Computed values

Within r2SCAN+rVV10 with PBEsol's Born charges and ε∞, TiO2:Sn (rutile, 1 Sn_Ti in 8 f.u.) (coherent (001) film at 0% biaxial strain, one C2/m domain, ideal rutile axes chosen so that a ≤ b, 0 K, strain held constant) (remark: this method missed its lab check; undoped rutile TiO2 comes out much too soft) is found to have an average static permittivity ⟨εs⟩ of 257, a zero-frequency dielectric constant for E ⊥ film plane of 214, a static dielectric constant ε0 in the a direction of 279, a static dielectric constant along b of 279 and a static dielectric constant along c of 214.